First-principles data

compound, symmetry, method, remark, result
"CdSnAs2 (100) (I-42d) on top of BaSnO3 (100) (Pm-3m), fit 2", -, r2SCAN+rVV10, -, work of separation 0.647 J/m²; shortest distance across 1.91 Å; interface dipole 0.739 eV
CuSc2Se4, "Fd-3m, no. 227", r2SCAN+rVV10, -, work of adhesion to Ag(001) by r2SCAN+rVV10 1.64 J/m²
Pd (111) (Fm-3m) on top of Cu2SiS3 (010) (Cc), -, r2SCAN+rVV10, this method failed a lab check: work of separation, work of separation 2.16 J/m²
"Si2N2O (010) (Cmc21) on top of Tm2O2S (0001) (P-3m1), fit 3", -, r2SCAN+rVV10, -, work of separation 2.27 J/m²; shortest distance across 1.65 Å; interface dipole 1.89 eV
Ge3N4 (10-10) (P31c) on top of La2O3 (110) (Ia-3), -, r2SCAN+rVV10, -, work of separation 1.85 J/m²; shortest distance across 1.79 Å; interface dipole 2.31 eV
La2Si2O7 (100) (P21/c) on top of BaTe2 (100) (I4/mcm), -, r2SCAN+rVV10, -, work of separation 0.467 J/m²; shortest distance across 2.64 Å; interface dipole -0.929 eV
Pd3B (001) (Pnma) on top of Rh (110) (Fm-3m), -, r2SCAN+rVV10, -, work of separation 3.62 J/m²; shortest distance across 2.10 Å; contact potential 0.453 eV
Fm-3m Cu(100) on C2/m Ca3V2O8(11-2), -, r2SCAN+rVV10, this method failed a lab check: work of separation, work of separation 0.950 J/m²
I4/mcm KN3(112) on F-43m GaAs(100), -, r2SCAN+rVV10, -, work of separation 0.510 J/m²; shortest distance across 2.17 Å; interface dipole -2.03 eV
ZrS2 on Mo0.5W0.5S2, -, r2SCAN+rVV10 with HSE06 band edges, this method failed a lab check: barrier for holes, hole barrier from the lower sheet into the upper 0.870 eV
BeS (110) (F-43m)/BiGaO3 (100) (Pcca) heterostructure, -, r2SCAN+rVV10 with HSE06 band edges, -, valence offset (film less substrate) 0.754 eV; conduction offset (film less substrate) 1.89 eV
Pd (100) (Fm-3m) on top of Bi2O3 (10-1) (P21/c), -, r2SCAN+rVV10 with HSE06 band edges, this method failed a lab check: a barrier's change between two metals on one substrate, electron barrier 1.83 eV; hole barrier 1.23 eV
Fm-3m Al(111) on C2/m BiSe2(100), -, r2SCAN+rVV10, -, shortest distance across 2.41 Å; interface dipole -1.02 eV
Gd on ZnSe(110), -, r²SCAN, -, interface energy -2.55 J/m²
P-62m Pd2Si(0001) on P21/c TlAsS2(10-1), -, r2SCAN+rVV10, -, shortest distance across 2.14 Å; interface dipole 0.435 eV
Cu2HgSiSe4 (010) (Pmn21) on top of CuGaSe2 (101) (I-42d), -, r2SCAN+rVV10, -, work of separation 0.264 J/m²; shortest distance across 2.40 Å; interface dipole -0.373 eV
Mo (111) (Im-3m) on top of Ge2Sb2Te5 (0001) (P-3m1), -, r2SCAN+rVV10, -, shortest distance across 2.73 Å; interface dipole -0.105 eV
"Ti3AlC2 (0001) (P63/mmc) on top of InGaP2 (100) (P-4m2) [zincblende (110)], fit 2", -, r2SCAN+rVV10 with HSE06 band edges, this method failed a lab check: a barrier's change between two metals on one substrate, electron barrier 0.721 eV; hole barrier 1.06 eV
CsAgO (110) (I4/m)/SnO2 (100) (P42/mnm) heterostructure, -, r2SCAN+rVV10 with HSE06 band edges, -, valence offset (film less substrate) 2.54 eV; conduction offset (film less substrate) 2.42 eV
Ti5Si3 (10-10) (P63/mcm) on top of CaNb2O6 (010) (Pbcn), -, r2SCAN+rVV10, -, shortest distance across 1.88 Å; interface dipole -0.368 eV
"interface of Zn0.5Cd0.5Se with Cd0.375Mg0.625S0.625Se0.375, (001) orientation, at the in-plane lattice constant of InP", -, HSE06 with spin–orbit coupling, -, electron barrier from the first layer into the second 0.448 eV; hole barrier from the first layer into the second 0.747 eV; calculated first layer's gap 1.75 eV; calculated second layer's gap 2.95 eV
LiPd4Cd8, "I4/mmm, no. 139", r²SCAN, -, mass that the first step takes up as Mg 1.2 %
"Ti3Al (10-10) (P63/mmc) on top of W (100) (Im-3m), fit 2", -, r2SCAN+rVV10, -, work of separation 5.15 J/m²; shortest distance across 2.49 Å; contact potential -0.139 eV
MgB2O4, "C2/c, no. 15", HSE06, -, calculated band gap 8.75 eV